Formula; Space group; Theory; Shear modulus (VRH average) [GPa]; Modulus of elasticity (Hill average) [GPa]; Maximum zone-centre phonon frequency ω_max of the modelled cell [1/cm]; Energy relative to the composition-weighted average of NaRuF6 and NaOsF6 in their P312 forms [meV/atom]; ν_VRH; Speed of sound (longitudinal, polycrystalline) [km/s]
Na2OsRuF12; C2; SevenNet-0 (machine-learned potential); 6.71; 17.21; 622.5; -4.170; 0.284; 2.435